DFT results

rev-vdW-DF2 predicts that the reaction CoCl2* + SiH3* → CoCl* + SiH3Cl* on Si-terminated CoSi2(111) (remark: this method missed its lab check; only an estimate, as no saddle converged; further bonds break past the saddle; the top lies below the separated reactants or products) has an E_a relative to separately adsorbed reactants of 0.52 eV.
rev-vdW-DF2//r²SCAN+rVV10 predicts that the reaction O-[C5H13O2Si]* + Hf(NEtMe)4 → O-Hf(NEtMe)3* + [C5H13O2Si]NEtMe (Hf(NEtMe)4 = tetrakis(ethylmethylamido)hafnium) at a full inhibitor layer of trimethoxy(propyl)silane (bound by Si(nPr)(OMe)3 + H* → SiC5H13O2* + CH4O; 2.8 per nm²), less one molecule per cell, on amorphous SiO2 with 4.1 OH per nm² (1.45 nm² cell) (remark: not checked against measurements; one patch of a glass that a learned potential made; the slab has a lower form) has a TS energy relative to separated reactants of 1.36 eV, a reaction energy to the adsorbed products, relative to the separated reactants of 0.80 eV and a reaction energy between isolated reactants and isolated products of -0.41 eV.
PBE0-D3(BJ)//ωB97X-D3(BJ) gives the gas-phase ion-pair formation e⁻ + PH2Et → PHEt⁺ (rearranged) + H⁻ + e⁻ (remark: not checked against measurements) a thermochemical onset at 0 K of 10.65 eV.
DFT-PBEsol predicts that randomly located carbon interstitial defects (C_i) in intermetallic CuAl2 (I4/mcm, tetragonal) (c = 2.9/100 per lattice site) has a minimum C–C nearest-neighbor distance of 3.23 Å, a closest C···Cu contact of 2.47 Å, a closest C···Al contact of 1.94 Å, a minimum Cu–Cu nearest-neighbor distance of 2.39 Å, a closest Cu···Al contact of 2.41 Å and a minimum Al–Al nearest-neighbor distance of 2.65 Å.
r²SCAN+rVV10 gives the reaction TiCl2* → TiCl* + Cl* (further dissociation; following TiCl4 → TiCl3* + Cl* and then TiCl3* → TiCl2* + Cl*; the grafted Ti is bonded to four Mo of the surface) on bare Mo(110) (1.12 nm² cell) (remark: not checked against measurements; the initial surface has a lower form) a reaction energy (ΔE_rxn) of 0.12 eV and a reaction energy to the product, at the best site found of 0.02 eV.
r²SCAN with HSE06 band edges gives gallium-site magnesium (Mg_Ga) in gallium arsenide (GaAs) (remark: this method missed its lab check) an upper limit of the stable charge-state range of 0.00 e and a lowest stable charge state of -1 e.
transition-state theory on optB88-vdW//r²SCAN+rVV10 predicts that MoO2Cl2 adsorbed on a full inhibitor layer of ethanol (bound by EtOH + OH* → C2H5O* + H2O; 5.9 per nm²) on a-HfO2 (6.7 OH/nm²) (in-plane cell area 1.19 nm²) (remark: not checked against measurements; one patch of a glass that a learned potential made; with estimated vibrations) has a log10(k_des/s⁻¹) for molecular desorption at 250 °C of 11.1, a log10(k_des/s⁻¹) for molecular desorption at 400 °C of 12.3 and a log10(k_des/s⁻¹) for molecular desorption at 550 °C of 13.1.
r²SCAN + SOC predicts that intermetallic La7Ni16 (I-42m, tetragonal) (r2SCAN-optimized geometry) has an average Fermi velocity of 1.85 ×10⁵ m/s.
r²SCAN+rVV10 predicts that polar orthorhombic HfO2 (space group 29) with cation-site Al at 6.25% and compensating O vacancies on 1.56% of the O sublattice ((001) film, -2% biaxial strain, Hf30Al2O63 SQS cell, single domain, axis 1 = long axis, axis 3 ∥ P (fluorite reference)) has an electronic (clamped-ion) part of the piezoelectric coefficient e33 of 0.60 C/m2, an internal-strain contribution to the piezoelectric constant e33 of -1.10 C/m2 and a clamped-ion elastic stiffness constant c33 of 483 GPa.
scalar-relativistic MP2 gives an isolated pair of neutral Rh and Cd atoms (lowest electronic state found, classical scattering by the repulsive part of the potential, by centre-of-mass energy) (remark: not checked against measurements) a σ_MT(E = 100 eV) of 5.16 Å² and a σ_MT(E = 300 eV) of 3.31 Å².
HSE06 on r²SCAN geometries predicts that a Ga atom (bonded to 5 O; 3.55 Å from the defect) at an O vacancy (charge +2; the missing O was bonded to 4 Ga; nearest metals Ga at 2.1 Å, Ga at 2.2 Å, Ga at 2.3 Å, Ga at 2.4 Å and Ga at 3.3 Å) in a-Ga2O3 (remark: such values missed their lab check; a learned potential made the glass) has a ⁷¹Ga NMR quadrupolar coupling parameter C_Q of 10.0 MHz.
r²SCAN+rVV10 with HSE06 band edges gives the phosphorus interstitial (P_i) in ordered In0.75Al0.25As (P-43m, cubic) (alloy with an ordered atomic arrangement) (remark: a lower state may be missing; spin-orbit coupling matters here, and is left out) a (+/0) level relative to the valence band maximum of 0.72 eV and a (+/0) level's depth below the conduction band minimum of 0.32 eV.